When Lu2Rh2Sb (Immm) is calculated with r2SCAN+SOC, the formation energy is -0.95 eV atom⁻¹.
When ScAlN2 (Pmmn) (-1.5% uniaxial strain along [100]) is calculated with DD-RSH-CAM, the calculated bandgap is 2.18 eV.
We ran RS-DDH on CdIn2O6Sn (R3) (+3% axial strain along [1-100] at fixed cross-section) and found that its calculated E_g (direct) is 2.843 eV.
When ordered BiSbS0.5Se0.5Te2 (Cm) (-1% axial strain in the [001] direction) is calculated with rVV10, the lowest optical phonon frequency at Γ (imaginary shown as negative) is 31.34 cm^-1.
We ran HISS on BiMnRu2 (Fm-3m) (using the MnRu2Sb cell parameters) and found that its mean density of states in a window of roughly ±0.2 eV centred on E_F is 0.244 states/eV per atom, its spin polarization near the Fermi level is 43.32 % and its largest atomic spin magnetic moment is 4.252 μB.
We ran r2SCAN meta-GGA on CdLi2SSe2SiTe (Cm) ((001) biaxial strain, ε_∥ = +2.4%, ε_⊥ = 0) and found that its static dielectric constant ε_0 is 9.0.
When ordered CsSnP0.5Sb0.5 (P3m1) is calculated with optB86b-vdW (remark: doubtful: it includes the strain energy of another functional's geometry), the formation energy is -0.38 eV atom⁻¹.
We ran r2SCAN meta-GGA on MgZnTe2 (P-4m2) (3 + 3 superlattice) and found that its atomic volume is 31.1 A^3/atom.
When BaPt3Cu2 (P6/mmm) is calculated with r2SCAN meta-GGA, the formation energy is -0.57 eV atom⁻¹.
When CSiSn2 (P3m1) (+2% axial strain along [0001] at fixed cross-section) is calculated with GGA-PBEsol (remark: without LO-TO splitting), the top zone-centre optical mode is 512 cm^-1.
We ran HSE06 hybrid DFT on HgP2 (C2/m) (remark: doubtful: it includes the strain energy of another functional's geometry) and found that its formation energy is 0.43 eV atom⁻¹.
When AgAu2CuSc2 (I4/mmm) is calculated with GGA-PBEsol, the K_0 is 124 GPa.